Computed values

1. amorphous SiO2 with 4.1 OH per nm², reaction O-H* + Ru(dmpd)2 → O-Ru(dmpd)* + Hdmpd (Ru(dmpd)2 = bis(2,4-dimethylpentadienyl)ruthenium), 1.45 nm² cell, gas at 10 Pa: transition-state theory on optB88-vdW//r2SCAN+rVV10 (remark: not checked against measurements; one patch of a glass that a learned potential made; the slab has a lower form) k_B T² d ln k_des/dT for the gaseous product at 250 °C 1.52 eV, common logarithm of k_des in s⁻¹ for the volatile product at 250 °C 5.0
2. amorphous HfO₂ surface with an OH density of 6.7 nm⁻², reaction C4H4N* + H2O → pyrrole + OH* at a full inhibitor layer of pyrrole (bound by pyrrole + OH* → C4H4N* + H2O; 3.3 per nm²), cell footprint 1.19 nm², gas pressure set to 10 Pa: transition-state theory on optB88-vdW//r2SCAN+rVV10 (remark: r2SCAN+rVV10 missed its lab check on layers' densities and losses; one patch of a glass that a learned potential made) k_B T² d ln k_des/dT for the gaseous product at 250 °C 0.87 eV, common logarithm of k_des in s⁻¹ for the volatile product at 250 °C 8.3
3. amorphous Si3N4 with 4.3 NH2 and 4.3 NH per nm², carrying the product of Ru(tmm)(CO)3 → Ru(tmm)(CO)2* + CO, reaction Ru(tmm)(CO)2* + H2 → Ru(tmm)(CO)2(H2) (which leaves the surface), cell footprint 1.16 nm², gas pressure set to 10 Pa: transition-state theory on optB88-vdW//r2SCAN+rVV10 (remark: not checked against measurements; its edge-sharing tetrahedra may be unusually reactive; one patch of a glass that a learned potential made; the slab has a lower form) k_B T² d ln k_des/dT for the gaseous product at 250 °C 0.70 eV, common logarithm of k_des in s⁻¹ for the volatile product at 250 °C 11.0